First-principles data

ωB97M-V//r2SCAN+rVV10 run on periodic bulk crystal of HfF₄ (C2/c), etch reaction HfF4(s) + 4 Hhfac(g) → Hf(hfac)4(g) + 4 HF(g) (remark: only r2SCAN+rVV10 has a lab check's verdict) finished: overall reaction energy per atom removed = 1.80 eV
ωB97M-V//r2SCAN+rVV10 run on α-AlF3(01-12) with one added AlF3 unit, reaction Al* + 3 F* + 2 NH3(g) → AlF3(NH3)2(g) at the added Al atom (originally bonded to 5 F), 1.92 nm² cell (remark: not checked against measurements) finished: overall reaction energy per atom removed = 0.60 eV
ωB97M-V//r2SCAN+rVV10 run on fluorinated α-Al2O3(0001), with 15.3 F per nm², reaction Al* + 3 F* + pyridine(g) → Al vacancy + AlF3(py)(g) (py = pyridine) at a top Al atom (originally bonded to 3 O and 3 F), 1.37 nm² cell (remark: not checked against measurements) finished: overall reaction energy per atom removed = 2.74 eV
RPBE//r2SCAN+rVV10 run on F-covered amorphous HfO₂ (6.7 F atoms/nm²), reaction Hf* + 4 F* + 2 Hhfac(g) → Hf vacancy + HfF2(hfac)2(g) + 2 HF(g) at a top Hf atom (originally bonded to 5 F and 1 O), surface area of 1.19 nm² per cell (remark: r2SCAN+rVV10 missed its lab check on which materials etch; one patch of a glass that a learned potential made; the surface is metastable, as it has a lower form) finished: overall reaction energy per atom removed = 1.84 eV
HSE06-D3(BJ)//r2SCAN+rVV10 run on amorphous ZrF4, reaction Zr* + 4 F* + 2 Al(CH3)3(g) → Zr vacancy + ZrF2(CH3)2(g) + 2 AlF(CH3)2(g) at a top Zr atom (originally bonded to 6 F), 1.39 nm² cell (remark: r2SCAN+rVV10 missed its lab check on which materials etch; one site of one small amorphous model) finished: overall reaction energy per atom removed = 3.28 eV